Computed values

An O atom (bonded to 3 In; to 3 In and 1 Zn without the defect; 2.98 Å from the defect) at an O vacancy holding one H (charge -1; as H on metal; the missing O was bonded to 2 In and 1 Zn; nearest metals In at 1.6 Å, In at 1.8 Å, Zn at 2.3 Å, In at 3.2 Å and In at 3.3 Å) in amorphous In-Zn oxide (In:Zn = 1:1) was studied in DFT (r2SCAN) (remark: not checked against measurements; a learned potential made the glass; the structure isn't a minimum in HSE06; it may ionize in a larger cell; metals trap two of the electrons, and in HSE06 such forms are almost never as stable as charge +1; without the cell's charged background, about 0.2 eV higher per unit of positive charge; with the core hole its sign may differ), where its O 1s BE shift (initial state only) vs. mean O BE of the defect-free film equals -0.15 eV and its initial-state contribution to the O 1s binding energy shift, referenced to the same atom with no defect present equals -0.27 eV.
The reaction Hf(NMe2)4 → C8H23HfN4* + H* (by C-H scission; Hf(NMe2)4 = tetrakis(dimethylamido)hafnium) at a full inhibitor layer of acetic acid (bound by AcOH → C2H3O2* + ½ H2; 7.6 per nm²) on bare Ru(0001) surface (lateral cell area: 1.57 nm²) was studied in rev-vdW-DF2//r2SCAN+rVV10 (remark: not checked against measurements; a higher saddle may lie on the way; the inhibitors move aside, over an unknown barrier), where its TS energy relative to separated reactants equals 2.51 eV, its ETS − EIS, with the adsorbed state as initial state (IS) equals 3.00 eV and its shift of the transition-state energy by the inhibitor, inhibited less uninhibited surface, each at its best site equals 5.35 eV.